Formula & Space group & Functional & Remark & Result & measured \\
\hline
ZnMnBr4 & R-3m & r2SCAN+U+rVV10 & the magnetic order is undecided & highest magnetic moment on any atom 4.55 Bohr magnetons; J$_s$ 0.38 T; energy change from FM to the most stable non-FM ordering 0.0 meV per magnetic atom & - \\
LiMnCuGe & F-43m, no. 216 & r²SCAN & - & highest magnetic moment on any atom 3.82 Bohr magnetons; J$_s$ 0.00 T; energy change from FM to the most stable non-FM ordering -143.5 meV per magnetic atom & - \\
CrVMoO$_6$ & P4$_2$nm, no. 102 & r2SCAN+U & - & highest magnetic moment on any atom 2.39 Bohr magnetons; J$_s$ 0.63 T; energy change from FM to the most stable non-FM ordering 17.4 meV per magnetic atom & - \\
ScW(BO$_3$)$_2$ & R-3, no. 148 & r²SCAN & - & highest magnetic moment on any atom 1.50 Bohr magnetons; J$_s$ 0.00 T; energy change from FM to the most stable non-FM ordering -18 meV per magnetic atom & - \\
Na$_2$RuNbO$_6$ & C2/m, no. 12 & r²SCAN & - & highest magnetic moment on any atom 1.42 Bohr magnetons; J$_s$ 0.00 T; magnitude of the spin polarisation of the Fermi-level density of states 0.0 %; energy change from FM to the most stable non-FM ordering -144 meV per magnetic atom & - \\
AgTaF$_9$ & P1, no. 1 & r2SCAN+rVV10 & the magnetic order is undecided & highest magnetic moment on any atom 0.52 Bohr magnetons; J$_s$ 0.08 T; energy change from FM to the most stable non-FM ordering 0.0 meV per magnetic atom & - \\
Mn$_2$TlPb$_2$As$_2$ & I4mm, no. 107 & r²SCAN & - & highest magnetic moment on any atom 3.93 Bohr magnetons; J$_s$ 0.00 T; magnitude of the spin polarisation of the Fermi-level density of states 0.0 %; energy change from FM to the most stable non-FM ordering -307.2 meV per magnetic atom & - \\
HeCoF3 & I41/a & r2SCAN+U & - & highest magnetic moment on any atom 3.11 Bohr magnetons; J$_s$ 0.00 T; energy change from FM to the most stable non-FM ordering -97 meV per magnetic atom & - \\
ReOCl$_3$ & C2/m, no. 12 & r2SCAN+rVV10 & the magnetic order is undecided & highest magnetic moment on any atom 0.09 Bohr magnetons; J$_s$ 0.03 T; magnitude of the spin polarisation of the Fermi-level density of states 10 %; energy change from FM to the most stable non-FM ordering 2 meV per magnetic atom & - \\
VMnAs & P4/nmm, no. 129 & r²SCAN & - & highest magnetic moment on any atom 3.77 Bohr magnetons; J$_s$ 0.00 T; magnitude of the spin polarisation of the Fermi-level density of states 0.0 %; energy change from FM to the most stable non-FM ordering -203 meV per magnetic atom & - \\
K2MgCoF6 & P4/mmm & r2SCAN+U & - & highest magnetic moment on any atom 2.62 Bohr magnetons; J$_s$ 0.00 T; energy change from FM to the most stable non-FM ordering -37 meV per magnetic atom & - \\
TiCrC2 & P63/mmc & r²SCAN & - & highest magnetic moment on any atom 0.32 Bohr magnetons; J$_s$ 0.00 T; magnitude of the spin polarisation of the Fermi-level density of states 0.0 %; energy change from FM to the most stable non-FM ordering -0.5 meV per magnetic atom & - \\
KLaTcO4 & Cmcm & r²SCAN & - & highest magnetic moment on any atom 1.38 Bohr magnetons; J$_s$ 0.00 T; energy change from FM to the most stable non-FM ordering -324 meV per magnetic atom & - \\
U$_3$Ir$_4$Ge$_4$ & Cm, no. 8 & r²SCAN & - & highest magnetic moment on any atom 2.27 Bohr magnetons; J$_s$ 0.02 T; magnitude of the spin polarisation of the Fermi-level density of states 12 %; energy change from FM to the most stable non-FM ordering -21 meV per magnetic atom & - \\
LaNi$_5$H$_6$ & P3m1, no. 156 & r²SCAN & the magnetic order is undecided & highest magnetic moment on any atom 0.34 Bohr magnetons; J$_s$ 0.10 T; magnitude of the spin polarisation of the Fermi-level density of states 3 % & - \\
FeMo$_2$O$_4$ & I4$_1$/amd, no. 141 & r2SCAN+U & - & highest magnetic moment on any atom 3.37 Bohr magnetons; J$_s$ 0.00 T; energy change from FM to the most stable non-FM ordering -167.5 meV per magnetic atom & - \\
TlCo$_2$Se$_2$ & I4/mmm, no. 139 & GGA-PBEsol & the magnetic order is undecided & highest magnetic moment on any atom 0.61 Bohr magnetons; J$_s$ 0.00 T; magnitude of the spin polarisation of the Fermi-level density of states 0.0 %; energy change from FM to the most stable non-FM ordering 0.0 meV per magnetic atom & ordered moment 0.46 μB (for Co, incommensurate helical structure, moments in ab-plane, neutron diffraction) \\
GdBiCuO$_4$ & Cmcm, no. 63 & r²SCAN & - & highest magnetic moment on any atom 6.87 Bohr magnetons; J$_s$ 0.00 T; energy change from FM to the most stable non-FM ordering -48.1 meV per magnetic atom & - \\
GdIrP & I41md & r²SCAN & - & highest magnetic moment on any atom 7.04 Bohr magnetons; J$_s$ 1.45 T; magnitude of the spin polarisation of the Fermi-level density of states 8 %; energy change from FM to the most stable non-FM ordering 0.0 meV per magnetic atom & - \\
K$_5$Ni$_2$O$_6$ & Cm, no. 8 & r²SCAN & - & highest magnetic moment on any atom 1.82 Bohr magnetons; J$_s$ 0.04 T; energy change from FM to the most stable non-FM ordering -8 meV per magnetic atom & - \\
Sr$_3$Cu$_2$O$_7$ & I4/mmm, no. 139 & r²SCAN & - & highest magnetic moment on any atom 0.08 Bohr magnetons; J$_s$ 0.02 T; magnitude of the spin polarisation of the Fermi-level density of states 37 %; energy change from FM to the most stable non-FM ordering 15 meV per magnetic atom & - \\
LiCrVO3 & C2/m & PBE+U & - & highest magnetic moment on any atom 2.45 Bohr magnetons; J$_s$ 0.61 T; energy change from FM to the most stable non-FM ordering -148 meV per magnetic atom & - \\
ScFe$_2$Si$_2$ & I4/mmm, no. 139 & r²SCAN & - & highest magnetic moment on any atom 2.50 Bohr magnetons; J$_s$ 0.79 T; magnitude of the spin polarisation of the Fermi-level density of states 7 %; energy change from FM to the most stable non-FM ordering 54.9 meV per magnetic atom & - \\
AgCo$_2$SeCl$_3$ & P-4m2, no. 115 & r²SCAN & - & highest magnetic moment on any atom 2.34 Bohr magnetons; J$_s$ 0.00 T; magnitude of the spin polarisation of the Fermi-level density of states 0.0 %; energy change from FM to the most stable non-FM ordering -91 meV per magnetic atom & - \\